DFT results

crystal & symmetry & method & ε(0) \\
\hline
BaSiP$_{2}$O$_{8}$ & C2/m & r²SCAN+D4 & 7.8 \\